Computed values

Q: What does r²SCAN give for orthorhombic SrMgPd in Pnma?
A: The optical absorption per unit volume of a small spherical particle in water between 400 and 700 nm is 30 μm²/μm³ and the optical absorption per unit volume of a small spherical particle in water between 700 and 1350 nm is 5.7 μm²/μm³.

Q: What does r²SCAN give for rhombohedral Er2Rh3Si in R-3m?
A: The optical absorption per unit volume of a small spherical particle in water between 400 and 700 nm is 14 μm²/μm³ and the optical absorption per unit volume of a small spherical particle in water between 700 and 1350 nm is 3.7 μm²/μm³.

Task: estimate the r²SCAN result for orthorhombic Ca2Ni3SnGe in Pmma.
Answer: optical absorption per unit volume of a small spherical particle in water between 400 and 700 nm 28 μm²/μm³ and optical absorption per unit volume of a small spherical particle in water between 700 and 1350 nm 5.6 μm²/μm³

Task: estimate the r²SCAN result for CaAu4ZnIn2 in R-3m.
Answer: optical absorption per unit volume of a small spherical particle in water between 400 and 700 nm 13 μm²/μm³ and optical absorption per unit volume of a small spherical particle in water between 700 and 1350 nm 3.2 μm²/μm³